DFT results

Within HSE06, C19H16O3 (space group P-1) is found to have a calculated VBM–CBM gap of 2.35 eV.

Y$_3$Zr$_3$NbN$_8$ (space group No. 166) was studied in HSE06, where its calculated VBM–CBM gap equals 0.00 eV.

ZrSnO4 (space group I-4m2) was studied in GW (G0W0 from r2SCAN), where its calculated VBM–CBM gap equals 5.41 eV.

Within HSE06, Ba$_2$BiAlSe$_5$ (space group No. 36) is found to have a calculated VBM–CBM gap of 2.35 eV.

Within r2SCAN+rVV10, CaLa$_2$Te$_4$ (space group No. 122) is found to have a calculated VBM–CBM gap of 1.54 eV.

Ti$_2$Fe$_2$Ir$_2$ZnAl (space group No. 115) was studied in r2SCAN, where its calculated VBM–CBM gap equals 0.00 eV.

Within HSE06, K$_2$SrNpF$_8$ (space group No. 47) is found to have a calculated VBM–CBM gap of 3.99 eV.

Within HSE06, MgInGaO4 (space group R3m) is found to have a calculated VBM–CBM gap of 3.75 eV.

Within r2SCAN+rVV10, RbKSiS$_3$ (space group No. 12) is found to have a calculated VBM–CBM gap of 3.14 eV.

Within HSE06, SrCu$_2$(BO$_3$)$_2$ (SCBO) (space group No. 140) is found to have a calculated VBM–CBM gap of 3.85 eV.

HgI$_2$ (mercuric iodide) (space group No. 36) was studied in HSE06, where its calculated VBM–CBM gap equals 2.71 eV. In the lab, it shows a band gap of 2.39 eV (β).

TiTaSbO$_6$ (space group No. 2) was studied in HSE06, where its calculated VBM–CBM gap equals 3.68 eV.